Simulation summary

## cubic Os₇Sc₄Si₆ in Im3̄m
r²SCAN results
formation energy per atom: -0.7 eV/atom

## monoclinic Li₂MgC₂O₆ in C2
PBE0 results
formation energy per atom: -2.0 eV/atom